formula; space group; case; method; remark; result
diamond cubic silicon; -; pair made of substitutional B and substitutional S, charge 0, spin 1/2, about C3v symmetry, nucleus: Si with 4 Si at 2.35 to 2.36 Å, 3.41 Å from the atom with the most spin, mean of 3 alike; r2SCAN on HSE06 geometries; "probably depends on the cell's size; the isotropic part lacks core polarization"; "isotropic ²⁹Si hyperfine coupling a -33.6 MHz; axial ²⁹Si hyperfine coupling b (A∥ = a + 2b) -1.77 MHz"
Cl adatom on Ir(111); -; -; detailed balance with unit sticking on RPBE//rev-vdW-DF2; the same calculation in rev-vdW-DF2 missed its lab check on binding energies; "log10 of the desorption rate constant in s⁻¹ (200 °C) -12.5; log10 of the desorption rate constant in s⁻¹ (300 °C) -7.8; log10 of the desorption rate constant in s⁻¹ (400 °C) -4.5"
low-quartz SiO2 (0001) surface covered with geminal silanols at 9.7 OH groups per nm²; -; "etch step (*O)SiF3 + COF2(g) → *OCOF + SiF4(g) (COF2 breaking the last Si-O back bond; once the site has reacted with 1 HF), 1.44 nm² cell"; HSE06-D3(BJ)//r2SCAN+rVV10 with a ωB97M-V cluster correction; not checked against measurements; "adsorption energy before reaction (negative if bound) -0.24 eV; reaction energy (from the separated reactants to the separated products) -0.27 eV; reaction energy (from the separated reactants to the adsorbed products, before desorption) -0.03 eV"
amorphous phase of In-Ga-Zn-O with 3:1:1 cation stoichiometry; -; In atom (bonded to 6 O at 2.10 to 2.34 Å), defect-free, quenched sample 4; DFT (r2SCAN); "such values missed their lab check, which had only other elements; a learned potential made the glass"; "quadrupole coupling C_Q of ¹¹⁵In -197 MHz; field-gradient asymmetry η 0.60"
Ru(cyclo-CCHCHCHCH)(C2H5)(CO)2* → Ru(C2H5)(CO)2* + cyclo-CCHCHCHCH* on Ru(10-15); -; -; rev-vdW-DF2; -; "Ru-C distance in the transition state (breaking bond) 2.62 Å; magnitude of the transition state's imaginary frequency (rigid slab) 78 cm-1; net Bader charge on the adsorbate in the transition state -1.00 e; zero-point correction to the forward barrier 0.10 eV"
TiCl4 adsorbed on fluorinated hexagonal La2O3(0001), with 15.0 F per nm²; -; coverage 0.83 per nm², intact; r2SCAN+rVV10; "one of several forms of this termination; the surface is metastable, as it has a lower form"; "deformation energy of the surface 0.26 eV; deformation energy of the adsorbate 0.55 eV; interaction energy of the deformed adsorbate and surface -1.80 eV; nonlocal dispersion term of the adsorption energy -0.43 eV; zero-point energy change on adsorption 0.03 eV; highest harmonic wavenumber of the adsorbate 460 cm-1"
amorphous form of InGaZnO4; -; "O atom (bonded to 2 In, 1 Ga and 1 Zn; 3.81 Å from the defect) at interstitial H (charge -1; as H on metal; nearest metals Zn at 1.6 Å, Zn at 1.7 Å, In at 3.2 Å, In at 3.2 Å and Ga at 3.3 Å)"; DFT (r2SCAN); "not checked against measurements; a learned potential made the glass; usually not the lowest form at this charge; without the cell's charged background, about 0.2 eV higher per unit of positive charge; with the core hole its sign may differ"; "initial-state O 1s binding-energy shift (relative to its element's mean in the defect-free film) 0.50 eV; initial-state O 1s binding-energy shift (relative to the same atom without the defect) 0.04 eV"
gas-phase protolytic ligand exchange between TaCl5 and (CH3)2NNH2 forming Ta(CH3N(CH3)NH)Cl4 and HCl; -; -; ωB97X-D3(BJ); -; "Ta-Cl distance (reacting bond in the first reactant) 2.27 Å; Ta-Cl Mayer bond order (reacting bond in the first reactant) 1.22; Hirshfeld charge on the Ta in the first reactant 0.61 e; H-N distance (reacting bond in the second reactant) 1.01 Å; H-N Mayer bond order (reacting bond in the second reactant) 0.99"
H atom adsorbed on Mo(110) at an I precoverage of 6.2 nm⁻²; -; 1.12 nm² cell; r2SCAN+rVV10//rev-vdW-DF2; the same calculation in rev-vdW-DF2 missed its lab check on clean surfaces; "formation energy (against H2(g)) -0.72 eV; change in adsorption energy from the clean surface (positive if weaker) 0.10 eV"
sapphire (alumina); -; O vacancy, charge 0, atom: O with 4 Al at 1.86 to 1.96 Å, 2.5 Å from the defect; r2SCAN ΔSCF; such values missed their lab check; "core-level O 1s binding-energy shift (relative to the perfect crystal) -0.02 eV; initial-state part of the O 1s shift (relative to the perfect crystal) 0.18 eV; final-state (screening) part of the O 1s shift (relative to the perfect crystal) -0.20 eV"
monoclinic hafnium oxide; P2_1/c; Ir interstitial, net spin 2 μB at charge +5 and 1 μB at charge +4; hybrid DFT (HSE06); an unsure charge correction; "mass-weighted displacement ΔQ between the charge states (+5/+4) 2.35 amu^½ Å; largest displacement of an atom between the charge states (+5/+4) 0.13 Å"
NiTaAs; Pnma; r2SCAN structure, axes b < a < c; LAK; -; "ballistic conductance per area (across the (001) plane) 0.148 ×10¹⁵ S/m²; ballistic conductance per area (across the (100) plane) 0.156 ×10¹⁵ S/m²; ballistic conductance per area (across the (010) plane) 0.150 ×10¹⁵ S/m²; ballistic conductance per area (across the (110) plane) 0.153 ×10¹⁵ S/m²; ballistic conductance per area (across the (101) plane) 0.157 ×10¹⁵ S/m²; ballistic conductance per area (across the (011) plane) 0.149 ×10¹⁵ S/m²"
beta-silicon nitride; P6_3/m; Ir replacing Si, in its lowest form at each charge; hybrid DFT (HSE06); "the spin is unsure; not checked against measurements"; "transition level above valence band (0/-1) 2.76 eV; pressure coefficient of the transition level's height above the valence band (0/-1) 15 meV/GPa; pressure coefficient of the transition level's depth below the conduction band (0/-1) -1 meV/GPa"
wurtzite ZnO with Mg on 50% of the cation sites, with the dopants filling adjacent basal planes in turn; -; stress-free, Zn24Mg24O48 cell; DFT (LDA); not checked against measurements; "lattice constant a 3.221 Å; lattice constant c 5.075 Å"
SiCl2I2 adsorbed on Ni/Si-terminated NiSi(111); -; -; detailed balance with unit sticking on r2SCAN+rVV10//rev-vdW-DF2; the same calculation in rev-vdW-DF2 missed its lab check on binding energies; "log10 of the desorption rate constant in s⁻¹ (200 °C) 10.2; log10 of the desorption rate constant in s⁻¹ (300 °C) 11.3; log10 of the desorption rate constant in s⁻¹ (400 °C) 12.1"
gas-phase reaction Zn(NEt2)2 + H2O → Zn(NEt2)(OH) + HNEt2; -; -; transition-state theory on r2SCAN-D4//PBE0-D3(BJ); "not checked against measurements; the saddle lies below the separated products; the reactants first form a complex; the barrier from the reactants' complex may be much higher"; "log10 of the rate per molecule in s⁻¹ under 100 Pa of the co-reactant (200 °C) 5.6; log10 of the rate per molecule in s⁻¹ under 100 Pa of the co-reactant (300 °C) 5.1; log10 of the rate per molecule in s⁻¹ under 100 Pa of the co-reactant (400 °C) 4.8"
aqueous cleavage of the B-O bond of [B(OH)F2-OSiH3]⁻ (a cluster model of borosilicate glass) by HF; -; 3 further explicit waters, etchant at 1 mol/L, dissociative path; ωB97M-V/C-PCM//B3LYP-D4; "this method missed its lab check; no saddle was found, so a constrained structure stands in for it"; Gibbs energy of the second transition state relative to the separated reactants (B-F forms, 25 °C) 73.7 kJ/mol
In-Ga-O in the amorphous phase (In:Ga at. ratio 1:5); -; "O atom (bonded to 3 Ga; 3.21 Å from the defect) at interstitial H (charge -1; as a hydroxyl; nearest metals Ga at 2.3 Å, Ga at 2.4 Å, In at 2.6 Å, Ga at 2.8 Å and Ga at 3.0 Å)"; HSE06 on r2SCAN geometries; "such values missed their lab check; a learned potential made the glass; metals trap two of the electrons, and in HSE06 such forms are almost never as stable as charge +1"; quadrupole coupling C_Q of ¹⁷O 4.52 MHz
dissociative electron capture by gaseous Ni(OAc)2 to form the Ni(OAc)⁻ anion and neutral OAc; -; -; ωB97M-V//ωB97X-D3(BJ); "not checked against measurements; a ground state's spin is unsure"; thermochemical threshold energy at 0 K 3.52 eV
amorphous MoO3 with 4.1 OH/nm² (model of the native oxide on Mo); -; reaction Si(nPr)(OMe)3 → Si(nPr)(OMe)2* + OMe* (Si(nPr)(OMe)3 = trimethoxy(propyl)silane), 1.46 nm² cell, gas at 10 Pa; transition-state theory on rev-vdW-DF2//r2SCAN+rVV10; "this method missed its lab check on sticking probabilities; from a constrained structure, not a true saddle; one patch of a glass that a learned potential made; with estimated vibrations"; "Arrhenius activation energy of the reaction from the adsorbed state (250 °C) 0.66 eV; log10 of the rate constant of the reaction from the adsorbed state in s⁻¹ (250 °C) 5.5; log10 of the reverse rate constant in s⁻¹ (250 °C) 3.7; log10 of the forward rate per site in s⁻¹, ignoring the reverse reaction (250 °C) -1.4"
Si–N bond rupture in the Si(NHSiH3)(OSiH3)(OH)-NHSiH3 cluster model of silicon oxynitride on acid hydrolysis by H3O⁺ in aqueous medium; -; 3 further explicit waters, etchant at 1 mol/L, a second alternative to the lowest path found, associative path; LC-ωPBE-D3(BJ)/SMD//B3LYP-D4; "this method missed its lab check; ωB97M-V's Si-N barriers are far below those from measured etch rates"; Gibbs energy barrier at 25 °C (largest rise from the reactants or any minimum reached first) 55.2 kJ/mol
formation of rearranged O2CH⁺ from Pd(O2CH) by electron impact in the gas phase (other products: Pd + 2e⁻); -; -; CCSD(T)//ωB97X-D3(BJ); not checked against measurements; thermochemical threshold energy at 0 K 10.59 eV
amorphous phase of In-Ga-Zn-O with 3:2:1 cation stoichiometry; -; O atom (bonded to 3 In at 2.10 to 2.15 Å), defect-free, quenched sample 2; DFT (r2SCAN); "such values missed their lab check; a learned potential made the glass"; "quadrupole coupling C_Q of ¹⁷O 4.61 MHz; field-gradient asymmetry η 0.49"
Co–Ru pair (neutral atoms, isolated); -; lowest electronic state found, relative to the separate atoms; scalar-relativistic LDA; not checked against measurements; "interaction energy (0.3 Å apart) 7643.3 eV; interaction energy (0.35 Å apart) 5126.8 eV; interaction energy (0.4 Å apart) 3557.0 eV; interaction energy (0.45 Å apart) 2533.6 eV; interaction energy (0.5 Å apart) 1856.2 eV; interaction energy (0.6 Å apart) 1000.2 eV"